LaNiSnSi [Cmcm], +5.4% shear strain between [100] and [010] | GGA-PBEsol | mean density of states in a window of roughly ±0.2 eV centred on EF 0.408 states/eV per atom | energy difference ΔE with respect to the unstrained lattice 6.346 meV atom⁻¹ | shear component of the stress tensor 2.054 GPa
Ni3S4 [C2/m] | GGA-PBEsol | mean density of states in a window of roughly ±0.2 eV centred on EF 0.569 states/eV per atom
B1 InP, -0.5% (001) biaxial strain | r²SCAN | mean density of states in a window of roughly ±0.2 eV centred on EF 0.502 states/eV per atom | Fermi-surface average of vF 7.000 10⁵ m/s | energy difference ΔE with respect to the unstrained lattice 0.603 meV atom⁻¹ | avg. in-plane stress (+ = tension) -0.927 GPa
NbCo3 [Fm-3m], on the lattice of NbCu3 | SCAN | mean density of states in a window of roughly ±0.2 eV centred on EF 0.860 states/eV per atom | Fermi-surface average of vF 2.782 10⁵ m/s | spin polarization P close to the Fermi level -23.92 % | highest spin magnetic moment among all atomic sites 1.993 μB
AlB2-type TaB2, +3% (10-10) biaxial strain | MS2 | mean density of states in a window of roughly ±0.2 eV centred on EF 0.359 states/eV per atom | Fermi-surface average of vF 8.286 10⁵ m/s | energy difference ΔE with respect to the unstrained lattice 31.26 meV atom⁻¹ | avg. in-plane stress (+ = tension) 17.49 GPa
CSn4 [I41/amd] | DFT-LDA (remark: doubtful) | mean density of states in a window of roughly ±0.2 eV centred on EF 0.306 states/eV per atom
Cr2GdGe2 [I4/mmm] | HSE | mean density of states in a window of roughly ±0.2 eV centred on EF 0.256 states/eV per atom | spin polarization P close to the Fermi level -15.70 % | polycrystalline shear modulus in the Voigt-Reuss-Hill approximation 58.15 GPa | Young's modulus E in the Hill approximation 142.9 GPa | highest spin magnetic moment among all atomic sites 7.102 μB | polycrystalline Poisson's ratio ν (Hill average) 0.229
rock-salt InAs, pressure: 2 GPa | LAK | mean density of states in a window of roughly ±0.2 eV centred on EF 0.545 states/eV per atom | Fermi-surface average of vF 7.445 10⁵ m/s
CoIrCuZn [F-43m] | v2-sregTM (remark: doubtful: the run may have ended in a false, metastable or unconverged electronic or spin state) | mean density of states in a window of roughly ±0.2 eV centred on EF 0.758 states/eV per atom | Fermi-surface average of vF 2.915 10⁵ m/s | spin polarization P close to the Fermi level -58.64 % | highest spin magnetic moment among all atomic sites 1.903 μB
Y4Au3Sb [I4/mmm], on the lattice of Ca4Au3Sb | BEEF-vdW | mean density of states in a window of roughly ±0.2 eV centred on EF 0.980 states/eV per atom
CsCl-type AlIr, pressure: 16 GPa | vdW-DF-cx | mean density of states in a window of roughly ±0.2 eV centred on EF 0.258 states/eV per atom | Fermi-surface average of vF 4.642 10⁵ m/s
In2Au2Sb [P-3m1] | vdW-DF3-opt1 (remark: doubtful) | mean density of states in a window of roughly ±0.2 eV centred on EF 0.388 states/eV per atom
IrMnMoGe [F-43m] | GGA-PBEsol (remark: doubtful) | mean density of states in a window of roughly ±0.2 eV centred on EF 0.334 states/eV per atom | Fermi-surface average of vF 3.403 10⁵ m/s | spin polarization P close to the Fermi level 45.34 % | polycrystalline shear modulus in the Voigt-Reuss-Hill approximation 100.1 GPa | Young's modulus E in the Hill approximation 264.6 GPa | elastic modulus C11 349.5 GPa
GaZnV [P63/mmc], pressure: 6 GPa | HSE | mean density of states in a window of roughly ±0.2 eV centred on EF 0.402 states/eV per atom | spin polarization P close to the Fermi level -34.24 % | highest spin magnetic moment among all atomic sites 2.172 μB
Au2Ge [Fm-3m] | BLYP | mean density of states in a window of roughly ±0.2 eV centred on EF 0.444 states/eV per atom | Fermi-surface average of vF 8.329 10⁵ m/s | polycrystalline shear modulus in the Voigt-Reuss-Hill approximation 3.17 GPa | Young's modulus E in the Hill approximation 9.35 GPa | elastic modulus C11 64.48 GPa | elastic modulus C12 55.71 GPa
VNbSSe3 [P3m1] | r²SCAN+rVV10 | mean density of states in a window of roughly ±0.2 eV centred on EF 0.571 states/eV per atom | spin polarization P close to the Fermi level 45.70 % | highest spin magnetic moment among all atomic sites 1.360 μB
Zr6TaSc [P-6m2] | GGA-PBEsol | mean density of states in a window of roughly ±0.2 eV centred on EF 1.049 states/eV per atom
Mo3NbC4 [Fmm2] | HSE | mean density of states in a window of roughly ±0.2 eV centred on EF 0.277 states/eV per atom
IrVCaGe2 [I-4m2] | GGA-PBEsol | mean density of states in a window of roughly ±0.2 eV centred on EF 0.795 states/eV per atom | spin polarization P close to the Fermi level 58.26 % | highest spin magnetic moment among all atomic sites 0.676 μB | MAE (positive for easy axis) 0.082 meV atom⁻¹ | Ku 0.749 MJ/m³ | M_orb for the most magnetic atomic species 0.030 μB
ScSbS [P4/nmm], on the lattice of ScAsS | GGA-PBEsol (remark: doubtful: the k-mesh, or the interpolation on it, may be too coarse) | mean density of states in a window of roughly ±0.2 eV centred on EF 0.083 states/eV per atom
NiIr2 [P-3m1], +1.5% (11-20) biaxial strain, out-of-plane dimension fixed | HSE | mean density of states in a window of roughly ±0.2 eV centred on EF 0.739 states/eV per atom | Fermi-surface average of vF 6.095 10⁵ m/s | energy difference ΔE with respect to the unstrained lattice 14.04 meV atom⁻¹ | avg. in-plane stress (+ = tension) 11.03 GPa
SeO2Br2 [P4/mmm], at the lattice parameters of TeO2Br2 | GGA-PBEsol | mean density of states in a window of roughly ±0.2 eV centred on EF 0.828 states/eV per atom
Ni2PtRu7 [P3m1] | TM | mean density of states in a window of roughly ±0.2 eV centred on EF 1.060 states/eV per atom
Co4Fe3Si [I4/mmm] | PBEsol+SOC | mean density of states in a window of roughly ±0.2 eV centred on EF 0.793 states/eV per atom | highest spin magnetic moment among all atomic sites 2.678 μB | magnitude of the largest atomic orbital magnetic moment 0.059 μB
LaY3Ag2 [P4/mmm], +2.4% uniaxial strain along [110] | PBEsol+SOC | mean density of states in a window of roughly ±0.2 eV centred on EF 1.142 states/eV per atom | energy difference ΔE with respect to the unstrained lattice 3.051 meV atom⁻¹ | longitudinal stress in uniaxial tension (+) or compression (−) 1.496 GPa
GaAuSeTe [P-6m2], at the lattice parameters of InGaSeTe | optB88-vdW | mean density of states in a window of roughly ±0.2 eV centred on EF 0.416 states/eV per atom
Au3Pt2 [R-3m] | GGA-PBEsol | mean density of states in a window of roughly ±0.2 eV centred on EF 0.452 states/eV per atom
ZrTa2Ti3Sn3 [Amm2] | BEEF-vdW | mean density of states in a window of roughly ±0.2 eV centred on EF 0.750 states/eV per atom
PtSnMoS6 [P3m1] | vdW-DF-C09 | mean density of states in a window of roughly ±0.2 eV centred on EF 0.186 states/eV per atom
Pd7Rh [Fm-3m] | DFT-LDA | mean density of states in a window of roughly ±0.2 eV centred on EF 1.869 states/eV per atom
BaNiPdP4 [I-4m2] | HSE | mean density of states in a window of roughly ±0.2 eV centred on EF 0.251 states/eV per atom
MgTaCo2 [Fm-3m], on the lattice of MgTaRu2 | HSE (remark: doubtful: the cells may be in different spin or electronic states, so their differences needn't come from the stated change) | mean density of states in a window of roughly ±0.2 eV centred on EF 0.530 states/eV per atom | spin polarization P close to the Fermi level 4.80 %